Simulation summary

Compound & Space group & Case & Functional & Energy relative to the P2/m (form 1) structure [meV/atom] \\
\hline
HfZrCN & P2/m & started as P2/m (form 2) & SevenNet-0 (machine-learned potential) & -1.580 \\